DFT results

| crystal | symmetry | theory | excess enthalpy over a mechanical mixture of R-3m K4ZnAs2 and R-3m K4ZnP2 [meV/atom] |
|---|---|---|---|
| ZnK4AsP | R3m | GGA-PBEsol | 1.000 |